DFT results

At the DFT (LDA) level, zincblende Al0.75Sc0.25N with 2.08% In cation substitution (zero stress, one Al35Sc12InN48 special quasirandom structure (SQS)) (remark: not checked against measurements) shows a lattice constant a of 4.470 Å.

At the ωB97M-V//ωB97X-D3(BJ) level, gaseous MoCl3(OiPr)⁻ (anion of: trichloro(isopropoxo)molybdenum) shows a spin multiplicity of the ground state of 4.

At the RPBE//rev-vdW-DF2 level, the reaction CH2* + O* → CH* + OH* on the Ir(111) surface shows a transition-state energy relative to the separately adsorbed reactants of 1.26 eV.

According to RPBE//rev-vdW-DF2, Al(N(CH3)2)I on the Al/Sc-terminated Al3Sc(111) surface (remark: the same calculation in rev-vdW-DF2 missed its lab check) has a ΔE_form, energy zero set by solid Al and CH4, NH3, HI and H2 gases of 0.47 eV.

According to r2SCAN+rVV10, the band of the antisymmetric stretch of H bonded to two Si (one mode per cell) at the reacting site after the step SiH2CH3* → SiH* + CH4(g) (at two bonded surface atoms (Si-SiH2CH3 and Si-H)) on Si(110) slab with H atoms on the remaining surface sites (1.3 nm² per periodic cell) (remark: the product may have lower forms) has a vibrational frequency in the harmonic approximation of 1567 cm-1 and a harmonic wavenumber ν̃ of the deuterated analogue (D instead of H) of 1108 cm-1.

At the ωB97M-V/SMD//B3LYP-D4 level, the aqueous cleavage of the Ge-Si bond of Ge(SiH3)(OH)2-SiH3 (a cluster model of SiGe) by H2F3⁻ (3 further explicit waters, etchant at 1 mol/L, direct path with no adduct) (remark: this method missed its lab check) shows a ΔE_elec of the reactant complex vs. separated reactants of -49.3 kJ mol⁻¹, an electronic energy of the first transition state relative to the separated reactants (Ge-F forms, Ge-Si breaks and H transfer) of 71.4 kJ/mol, a ΔE_elec(separated reactants → IM, bond cleaved, new group on the centre) of 70.9 kJ mol⁻¹, an electronic energy change from the isolated reactants to transition state 2 (2 transfers of hydrogen) of 88.3 kJ mol⁻¹ and a relative electronic energy of the product complex (separated reactants set to zero) of -86.0 kJ mol⁻¹.

At the DFT-r2SCAN level, an added Mo atom in a-SiBCN (8% H) (q = +1, average of the lowest-energy sites of the cells) (remark: this method missed its lab check; the glass is a bond-switching model; the guest binds to a flaw of the glass in some cells) shows a minimum interatomic distance to Mo of 2.01 Å.

At the r2SCAN + harmonic transition-state theory level, a N3≡Ga• dangling bond near the SiO2/GaN polar-face interfaces (0.7 Å into the GaN from interface 1, the Ga face, (0001), of GaN against SiO2, total charge 0, reaction: Ga• + H2 → Ga-H + H) (remark: one path at one site in one model; the released atom ends up bonded, not free; only H's modes are counted; no tunnelling; not checked against measurements) shows a forward H/D kinetic isotope effect at 125 °C of 3.9, a forward H/D kinetic isotope effect at 400 °C of 2.6, a H/D KIE for the reverse step at 125 °C of 3.0 and a H/D KIE for the reverse step at 400 °C of 2.0.

According to RPBE//rev-vdW-DF2, the reaction Pt(CH3)2(cod)* → Pt(CH2)(CH3)(cod)* + H* on Si-terminated PtSi(011) (axes b < a < c) (cod: 1,5-cyclooctadiene) (remark: this method puts whole depositions too far uphill) has a Δ_rE for separately adsorbed species of -0.63 eV.

At the HSE06 on r2SCAN geometries level, an O atom (bonded to 1 In, 1 Ga and 1 Zn; 3.90 Å from the defect) at interstitial H (charge -1; as a hydroxyl; nearest metals Zn at 2.4 Å, Ga at 2.6 Å, In at 2.6 Å, In at 2.7 Å and Ga at 2.9 Å) in reduced-density amorphous InGaZnO4 (ρ = 5.24 g cm⁻³) (remark: such values missed their lab check; a learned potential made the glass; metals trap two of the electrons, and in HSE06 such forms are almost never as stable as charge +1) shows a C_Q(¹⁷O) of 4.58 MHz.

At the DFT-r2SCAN level, cobalt diffusing interstitially in c-indium(III) oxide (path: the lowest for long-range travel, charge +2) (remark: a rival form or path lies close; the supercell may bias an open shell's anisotropy; not checked against measurements) shows a dE_m/dε for in-plane biaxial strain, (001) plane (ε > 0 in tension, min. over orientations) of -103 meV/%, a highest slope of migration energy vs. tensile biaxial strain in the (001) plane among hop orientations of -20 meV/%, a (∂E_m/∂ε)_min over orientations, uniaxial stress along [110], tension positive of -76 meV/% and a max. dE_m/dε over orientations (uniaxial stress ∥ [110], tensile ε > 0) of 46 meV/%.

At the HSE06+rVV10 on r2SCAN+rVV10 geometries level, Ag single atom on defective free-standing graphene with one C vacancy (remark: the same calculation in r2SCAN+rVV10 missed its lab check) shows an E_sheet + E_free atom − E_sheet+atom at the most stable site of 1.82 eV, a transition-state energy for penetration relative to the free atom of 1.22 eV, an energy at the global minimum site vs. adatom on the pristine sheet of -1.65 eV and an energy difference between the penetration transition state and an adatom on the pristine sheet, positive if the transition state is higher of 1.40 eV.

At the DFT-PBEsol level, the band of the antisymmetric Hf-Cl stretch of Cl bonded to Hf (one mode per cell) at the reacting site before the step O-HfCl3* + NH3 → O-HfCl2(NH2)* + HCl (earlier: HfCl4 binds at O-H and loses Cl as HCl) on low-cristobalite SiO2(101) (single-silanol coverage: 4.9 nm⁻²) (1.6 nm² per periodic cell) (remark: such values missed their lab check in r2SCAN+rVV10; less sure, as it couples to atoms that were held) shows a vibrational frequency in the harmonic approximation of 348 cm-1.

At the r2SCAN+rVV10//rev-vdW-DF2 level, the step MoO(OH)* + H* → MoO* + H2O* on Mo5Si3(110) with Si termination (remark: the same calculation in rev-vdW-DF2 missed its lab check; the saddle is only one stage's, and another may be higher; a lower path, on which other bonds change too, may exist; DFT didn't follow the whole path) shows a transition-state energy relative to the separately adsorbed reactants of 2.02 eV.

According to rev-vdW-DF2, an ordered monolayer of the thiol C6H5F9S (R-SH → RS* + ½ H2, R = 1H,1H,2H,2H-perfluorohexyl) on bare Ag(111) substrate (2.78 molecules/nm², 1 per cell) (remark: not checked against measurements; without the metal adatoms that real thiolates bind) has a ΔE_rxn per molecule (vs uncoated surface + gas, negative if favourable) of -1.12 eV and a SAM formation energy per area vs the unfunctionalized surface and gas-phase precursor (favorable when negative) of -3.1 eV/nm².

According to r2SCAN-D4/SMD//B3LYP-D4, aqueous Sc-N scission with OH⁻ as the etching species (Sc(OH)2(H2O)-NHSc(OH)2(H2O) cluster for ScN) (hydrolysis reaction, 3 additional explicit waters, etchant concentration 1 mol/L) (remark: this method missed its lab check; the metal has fewer neighbors than in many solids, so may react far more easily than its film; the metal may hold too few waters; ωB97M-V's barriers on metals are below measured ones; forms with a further bridge, which can be much lower, were left out) has a Gibbs free energy of activation ΔG‡ at 25 °C for the greatest climb from the reactants or any previously reached minimum of 33.9 kJ mol⁻¹ and a log10(k_Eyring/s⁻¹) per bond at 25 °C with 1 mol/L etchant of 6.9.

According to DFT-r2SCAN, In on W's site in WO3 [P21/c] (remark: this charge state isn't settled) has an In site-projected magnetic moment inside the PAW augmentation sphere, defect charge 0 of -0.01 Bohr magnetons.

According to scalar-relativistic r2SCAN, an isolated pair of neutral Ti and I atoms (lowest electronic state found) has a HOMO eigenvalue at an interatomic distance of 0.25 Å of -3.39 eV, a HOMO eigenvalue at an interatomic distance of 0.3 Å of -5.55 eV, a HOMO eigenvalue at an interatomic distance of 0.35 Å of -5.19 eV, a HOMO eigenvalue at an interatomic distance of 0.4 Å of -5.15 eV, a HOMO eigenvalue at an interatomic distance of 0.45 Å of -5.44 eV and a HOMO eigenvalue at an interatomic distance of 0.5 Å of -4.64 eV.

At the transition-state theory on optB88-vdW//r2SCAN+rVV10 level, AlCl3 adsorbed on a full inhibitor layer of butanethiol (bound by BuSH → C4H9S* + ½ H2; 5.7 per nm²), less one molecule per cell, on clean ruthenium (0001) surface (1.57 nm² periodic slab, gas held at 10 Pa) (remark: not checked against measurements; with estimated vibrations) shows a log10 θ_eq of the intact molecule at 250 °C, neglecting reactions of 0.0.

According to r2SCAN-D4//rev-vdW-DF2, solid Mo(C6H6)2 (molecular crystal, space group Pa-3, 4 formula units per primitive cell, hypothetical packing copied from the Cr analogue) (remark: the same calculation in rev-vdW-DF2 missed its lab check on differences between like compounds; melting and decomposition are ignored; this method overstates metal-organics' vapor pressures, on average over tenfold; the crystal wasn't fully relaxed) has a log10 VP (Pa, 25 °C) of -0.8, a log10 VP (Pa, 75 °C) of 1.4, a log10 VP (Pa, 125 °C) of 2.9, a log10 VP (Pa, 175 °C) of 4.2 and a sublimation point at 1 Torr of 370 K.

At the r2SCAN on r2SCAN+rVV10 geometries level, 2H-MoSe2 (P63/mmc) with a substitutional Cl_Se density of 6.7×10²⁰ cm⁻³ (2.08% of the Se sublattice) (layered bulk, periodic dopants (q = 0), undoped r2SCAN+rVV10 cell, w/o SOC) (remark: the same calculation in HSE06 missed its lab check) shows a calculated Δ(E_C − E_V) of the pristine host with the same density n of jellium-compensated electrons of -0.002 eV.

According to r2SCAN-D4//ωB97X-D3(BJ), the gas-phase dissociation Si(OH)2(OMe)2 → Si(OH)(OMe)2 + OH (remark: not checked against measurements) has a bond dissociation energy (BDE) at 0 K of 5.62 eV.

According to r2SCAN+rVV10, the reaction [C4H7O]* + Ru(tmm)(CO)3 → [C4H7O]Ru(tmm)(CO)2* + CO (Ru(tmm)(CO)3 = tricarbonyl(trimethylenemethane)ruthenium) at a full inhibitor layer of butanal (bound by butanal → C4H7O* + ½ H2; 5.9 per nm²) on clean molybdenum (110) surface (in-plane cell area 1.54 nm²) (remark: not checked against measurements; a structure isn't fully relaxed; from a constrained structure, not a true saddle) has an E_TS relative to the separated reactants of 4.67 eV and a transition-state energy relative to the adsorbed state of 5.15 eV.

At the RPBE on rescaled r2SCAN geometries level, a free-standing 1.07 nm thick (001) film of TiSi2 (titanium disilicide) [Fddd, No. 70] (a < b < c, 5 atomic layers thick, T = 300 K, transport along [1-10]) (remark: not checked against measurements; functionals differ widely on its moments) shows a width-normalised Sharvin conductance G_Sh/W of 4.76 G₀/nm, a specific ballistic conductance G_b/A of 0.343 ×10¹⁵ S/m², a Sharvin conductance per unit area relative to the bulk value of 0.559 and a ratio of electrical conductivity to that of the bulk for a common constant relaxation time of 0.312.

According to DFT-HSE06, interstitial Fe inside the layer in free-standing monolayer 2H-WS2 (remark: the same atoms are lower as another defect; one charge is never the lowest in HSE06 (negative U); such values missed their lab check) has a transition level ε(0/+) measured from the VBM of 1.42 eV, a transition level ε(0/+) measured down from the CBM of 0.95 eV, a (+1/0) charge transition level relative to the vacuum level of -4.70 eV, a transition level ε(−/0) measured from the VBM of 1.40 eV, a transition level ε(−/0) measured down from the CBM of 0.96 eV and a (0/-1) charge transition level relative to the vacuum level of -4.72 eV.

According to rev-vdW-DF2, Ga in place of one Al atom in the top plane of the Al-terminated RuAl(100) surface (remark: this method missed its lab check on pure metals) has a formation energy of substitutional Ga at the Al site relative to GaH3(g) − 3/2 H2(g) and Al(s) of -1.12 eV and an energy change on moving the impurity to this site from an equivalent site 5.8 Å below the surface of -0.36 eV.

At the r2SCAN-D4//ωB97X-D3(BJ) level, the initial complex formed between Co(CO)2(NO) and CH3OH in the gas phase before the oxidative-addition step that yields CoH(CH3O)(CO)2(NO) (singlet spin state) (remark: not checked against measurements; spin-contaminated) shows a H_rel (298 K, separated reactants as zero) of -68.2 kJ mol⁻¹.

According to HSE06-D3//r2SCAN+rVV10, BuNH2 adsorbed on bare α-MoO3(010) (coverage 0.77 per nm², intact) has an electronic adsorption energy ΔE_ads, exothermic negative of -0.50 eV.

At the transition-state theory on r2SCAN+rVV10 level, tetrakis(dimethylamido)hafnium adsorbed on a full inhibitor layer of pyridine (bound by pyridine + H* → C5H6N*; 1.4 per nm²) on amorphous TiO2 with 4.1 OH per nm² (1.46 nm² cell, gas at 10 Pa) (remark: not checked against measurements; one patch of a glass that a learned potential made; the reference layer relaxed to a lower form; with estimated vibrations) shows a log10 θ_eq of the intact molecule at 250 °C, neglecting reactions of -1.6.

At the transition-state theory on rev-vdW-DF2//r2SCAN+rVV10 level, the reaction O-H* + HfCp(NMe2)3 → O-Hf(C5H5)(NMe2)2* + HNMe2 (HfCp(NMe2)3 = (cyclopentadienyl)tris(dimethylamido)hafnium) at a full inhibitor layer of pivalic acid (bound by tBuCOOH + OH* → C5H9O2* + H2O; 3.3 per nm²), less one molecule per cell, on amorphous HfO2 surface bearing 6.7 OH groups per nm² (1.19 nm² periodic slab, gas held at 10 Pa) (remark: not checked against measurements; one patch of a glass that a learned potential made; with estimated vibrations) shows a log10 of the site-normalised net rate (s⁻¹) at 150 °C, parallel reactions not considered of -26.6, a log10 of the site-normalised net rate (s⁻¹) at 250 °C, parallel reactions not considered of -22.9 and a log10 of the site-normalised net rate (s⁻¹) at 350 °C, parallel reactions not considered of -20.4.

At the a collision-limit estimate on CCSD(T)//PBE0-D3(BJ) level, the gas-phase reaction SiCl3(NiPr2) → SiCl3 + NiPr2 (remark: not checked against measurements) shows a log10 k_∞ (s⁻¹), upper bound, 200 °C of -24.1, a log10 k_∞ (s⁻¹), upper bound, 300 °C of -16.3 and a log10 k_∞ (s⁻¹), upper bound, 400 °C of -10.9.

According to r2SCAN+rVV10 with PBEsol's Born charges and ε∞, anatase-type TiO2 containing 2 oxygen vacancies and 2 Ti-site Sr for every 8 formula units (lowest-energy config. found, stress = 0, SG P-1, ideal anatase axes, a ≤ b, single domain, const. strain, T = 0 K) (remark: this method missed its lab check; the anatase cell is probably only metastable; the anatase cell is partly reconstructed) has a smallest eigenvalue of the static dielectric tensor of 11.7, a middle eigenvalue of the static dielectric tensor of 14.8 and an ε_static (largest eigenvalue) of 17.9.